MoO₂(NH₂) → MoO(NH₂) + O (gas phase)
functional: PBE0-D3(BJ)//ωB97X-D3(BJ)
remark: not checked against measurements
ΔE_diss(0 K): 6.38 eV

gas-phase dissociation Hf(NMe2) → Hf + NMe2
functional: ωB97M-V//ωB97X-D3(BJ)
remark: not checked against measurements; an atom's spin-orbit lowering may be too small
ΔE_diss(0 K): 3.87 eV

gas-phase dissociation SiF(OMe)3 → Si(OMe)3 + F
functional: PBE0-D3(BJ)//ωB97X-D3(BJ)
remark: not checked against measurements
ΔE_diss(0 K): 6.79 eV

gas-phase dissociation dmamp → (CH3)2NCH2C(CH3)2 + O, parent molecule: 1-dimethylamino-2-methyl-2-propoxyl radical
functional: ωB97M-V//ωB97X-D3(BJ)
remark: not checked against measurements
ΔE_diss(0 K): 3.96 eV

gas-phase dissociation Zn(OSiMe3)2 → Zn(OSiMe3) + OSiMe3
functional: ωB97M-V//ωB97X-D3(BJ)
remark: not checked against measurements
ΔE_diss(0 K): 4.42 eV

the gas-phase dissociation PI2 → PI + I
functional: PBE0-D3(BJ)//ωB97X-D3(BJ)
remark: not checked against measurements
ΔE_diss(0 K): 2.12 eV

CHCl₂Br → CCl₂Br + H (gas phase)
functional: ωB97M-V//ωB97X-D3(BJ)
remark: not checked against measurements
ΔE_diss(0 K): 3.95 eV

CF₂Br₂ → CFBr₂ + F (gas phase)
functional: PBE0-D3(BJ)//ωB97X-D3(BJ)
remark: not checked against measurements
ΔE_diss(0 K): 4.69 eV

gas-phase dissociation Si(OMe) → Si + OCH3
functional: r²SCAN-D4//ωB97X-D3(BJ)
remark: not checked against measurements
ΔE_diss(0 K): 4.37 eV

gas-phase dissociation Hf(NMe2)(OH)2 → Hf(OH)2 + NMe2
functional: CCSD(T)//ωB97X-D3(BJ)
remark: not checked against measurements
ΔE_diss(0 K): 3.70 eV

the gas-phase dissociation InMe2(NCO) → InMe2 + NCO
functional: r²SCAN-D4//ωB97X-D3(BJ)
remark: not checked against measurements
ΔE_diss(0 K): 4.02 eV

AlH(SiH₃) → Al(SiH₃) + H (gas phase)
functional: ωB97M-V//ωB97X-D3(BJ)
remark: not checked against measurements
ΔE_diss(0 K): 2.04 eV

SiH₂(C₂H₄) → SiH(C₂H₄) + H (gas phase)
functional: r²SCAN-D4//ωB97X-D3(BJ)
remark: not checked against measurements
ΔE_diss(0 K): 3.72 eV

gas-phase dissociation disilazane → SiH3NHSiH2 + H
functional: ωB97M-V//ωB97X-D3(BJ)
remark: not checked against measurements
ΔE_diss(0 K): 3.89 eV

SiHFClBr → SiHFCl + Br (gas phase)
functional: ωB97M-V//ωB97X-D3(BJ)
remark: not checked against measurements
ΔE_diss(0 K): 4.09 eV

WF₃Cl₂ → WF₃Cl + Cl (gas phase)
functional: r²SCAN-D4//ωB97X-D3(BJ)
remark: not checked against measurements; a ground state's spin is unsure
ΔE_diss(0 K): 3.61 eV

the gas-phase dissociation CClBrI2 → CBrI2 + Cl
functional: ωB97M-V//ωB97X-D3(BJ)
remark: not checked against measurements
ΔE_diss(0 K): 2.88 eV

gas-phase dissociation SiH3(iBu) → SiH2(iBu) + H
functional: ωB97M-V//ωB97X-D3(BJ)
remark: not checked against measurements
ΔE_diss(0 K): 3.95 eV

gas-phase dissociation ZnMe(CF3) → Zn(CF3) + CH3
functional: PBE0-D3(BJ)//ωB97X-D3(BJ)
remark: not checked against measurements
ΔE_diss(0 K): 3.04 eV

bond scission in a free HfF₄(AsH₃) molecule to form HfF₄ and AsH₃
functional: ωB97M-V//ωB97X-D3(BJ)
remark: not checked against measurements
ΔE_diss(0 K): 0.31 eV

HfCl₃I → HfCl₂I + Cl (gas phase)
functional: r²SCAN-D4//ωB97X-D3(BJ)
remark: not checked against measurements
ΔE_diss(0 K): 5.24 eV

the gas-phase dissociation RhBr(CO)2 → RhBr(CO) + CO
functional: PBE0-D3(BJ)//ωB97X-D3(BJ)
remark: not checked against measurements
ΔE_diss(0 K): 1.96 eV

the gas-phase dissociation i-C3F7CN → i-C3F7 + CN, parent molecule: heptafluoroisobutyronitrile
functional: r²SCAN-D4//ωB97X-D3(BJ)
remark: not checked against measurements
ΔE_diss(0 K): 4.45 eV

gas-phase dissociation SeH(vinyl) → SeH + C2H3
functional: ωB97M-V//ωB97X-D3(BJ)
remark: not checked against measurements
ΔE_diss(0 K): 3.06 eV